Simulation summary

1. cubic double perovskite TaCrSr2O6, FM ordering: RPA@r2SCAN ΔHf -3.12 eV/atom
2. trigonal SnHf2S5Te (P3m1): r2SCAN (remark: doubtful: it includes the strain energy of another functional's geometry) ΔHf -1.24 eV/atom
3. tetragonal Pt3Zr5 (P-4m2): PBEsol ΔHf -0.76 eV/atom
4. trigonal AlHgCsCl6 (P312): HSE06 ΔHf -1.43 eV/atom